Computed values

formula & symmetry & theory & remark & shear sound speed (polycrystalline) [km s⁻¹] & Debye temperature derived from elastic moduli [K] \\
\hline
B$_{2}$AlP$_{2}$As & I$\bar{4}$m2 & PBEsol & - & 5.079 & 678.1 \\
CrCo8 & I4/mmm & PBEsol & doubtful & 3.690 & 560.6 \\
Co2Pt2IrAl & P4mm & PBEsol & - & 2.591 & 366.6 \\
Sr2PdPtH8 & C2/m & PBEsol & - & 1.833 & 267.6 \\
Sc$_{4}$PS$_{3}$ & Pm$\bar{3}$m & PET-OMAD-S (machine-learned potential) & - & 4.096 & 523.9 \\
ordered Sr$_{0.75}$Ca$_{0.25}$Ge & Cm & MACE-MPA-0 (machine-learned potential) & - & 2.507 & 271.4 \\
ordered CoPSe$_{0.5}$S$_{0.5}$ & P2$_{1}$ & LDA+U & - & 4.681 & 651.5 \\
Rb$_{2}$AuAgSe$_{2}$ & C2/m & PBEsol & - & 1.075 & 109.4 \\
ordered Cs$_{0.5}$Rb$_{0.5}$Br$_{2}$ & C2/m & SG4 & - & 0.917 & 87.02 \\
ordered PdAl$_{0.25}$Ga$_{0.75}$ & Im$\bar{3}$m & HSE06 & - & 2.103 & 289.9 \\
K4Be4AsP3 & Imm2 & PBEsol & - & 3.851 & 460.2 \\
TiHfTaGe6 & P2 & SevenNet-0 (machine-learned potential) & - & 2.233 & 291.5 \\
CaAlInO$_{4}$ & P2$_{1}$/m & PBEsol & - & 3.192 & 464.2 \\
MgIn$_{2}$Cl$_{4}$ & C2/m & PBEsol & - & 1.452 & 162.0 \\
NiRh$_{3}$Si$_{8}$ & Pm$\bar{3}$m & PET-OMAD-S (machine-learned potential) & - & 2.755 & 380.6 \\
Cd6Se3TeS2 & P31m & Stillinger-Weber (force field) & - & 2.399 & 262.4 \\
PtRh3 & Cmmm & r2SCAN & - & 3.088 & 423.6 \\
LiAgGa$_{2}$Se$_{3}$Te & P1 & PBEsol & - & 1.838 & 209.8 \\
Co4ZrTaSi4 & Cmmm & PET-OMat-S (machine-learned potential) & - & 3.431 & 482.8 \\
Zn2GeSiSb2As2 & C2 & MACE-MPA-0 (machine-learned potential) & - & 2.087 & 235.7 \\
ordered Cs$_{0.2}$Rb$_{0.8}$I$_{0.4}$Cl$_{0.6}$ & Immm & PET-OMAD-S (machine-learned potential) & - & 1.341 & 128.6 \\
Ca$_{2}$WSe$_{5}$ & C2 & PBEsol & - & 0.931 & 102.8 \\
CsRbHfCl$_{6}$ & F$\bar{4}$3m & SG4 & - & 1.196 & 125.8 \\
BaSrCuO$_{2}$Se & I4/mmm & SevenNet-0 (machine-learned potential) & - & 2.339 & 287.4 \\
Ru$_{4}$NiPd$_{3}$P$_{4}$ & P$\bar{4}$3m & PBEsol & - & 3.179 & 443.0 \\
Sr$_{2}$PtO$_{4}$ & Cmmm & PBEsol & - & 2.660 & 347.4 \\
Nb$_{5}$Mo$_{3}$C$_{4}$ & Cm & PET-MAD-S 1.6 (machine-learned potential) & - & 3.402 & 476.2 \\
Ti3VMo2Ru2N4 & C2 & PET-MAD-S 1.6 (machine-learned potential) & - & 3.499 & 515.0 \\
BaSrScSbO$_{6}$ & F$\bar{4}$3m & vdW-DF3-opt1 & - & 4.057 & 562.4 \\
Cs$_{2}$Rb$_{2}$AuI$_{2}$Br & Cmmm & PBEsol & - & 1.102 & 100.7 \\
MgCdZnTe$_{3}$ & Imm2 & PBEsol & - & 1.730 & 182.6 \\
AuInTe2 & P1 & HSE06 & - & 1.120 & 115.2 \\